First-principles data

Calculations on a Zn atom (neighbours O at 1.90, 2.01, 2.02 and 2.13 Å; nearest metal Zn at 2.85 Å; 3.02 Å from the defect) at an O vacancy (charge +1; the missing O was bonded to 2 Ga and 1 Zn; nearest metals Ga at 1.6 Å, Zn at 2.0 Å, Ga at 2.9 Å, Zn at 3.0 Å and Ga at 3.4 Å) in amorphous Ga-Zn oxide (Ga:Zn = 1:5) with HSE06 on r2SCAN geometries (remark: a learned potential made the glass; this form is never the stable one in HSE06) yield a s contribution to the local spin moment in the PAW sphere of -0.002 electrons, a p-projected spin density integrated over the atomic PAW sphere of -0.001 electrons and a d-orbital spin population in the atom's PAW sphere of 0.002 electrons.

Calculations on an adsorbate layer of CH₃C on RuAl(100) with Al termination (1.07 nm² of surface per periodic cell) with optB88-vdW//rev-vdW-DF2 (remark: not checked against measurements) yield an adsorbate formation energy averaged over the layer, 0.9 nm⁻², with chemical potentials set by CH₄(g) and H₂(g) of 2.68 eV, an adsorbate formation energy averaged over the layer, 2.8 nm⁻², with chemical potentials set by CH₄(g) and H₂(g) of 2.65 eV, an adsorbate formation energy averaged over the layer, 3.7 nm⁻², with chemical potentials set by CH₄(g) and H₂(g) of 2.65 eV, an adsorbate formation energy averaged over the layer, 4.7 nm⁻², with chemical potentials set by CH₄(g) and H₂(g) of 2.64 eV, an adsorbate formation energy averaged over the layer, 5.6 nm⁻², with chemical potentials set by CH₄(g) and H₂(g) of 2.63 eV and an adsorbate formation energy averaged over the layer, 6.5 nm⁻², with chemical potentials set by CH₄(g) and H₂(g) of 2.65 eV.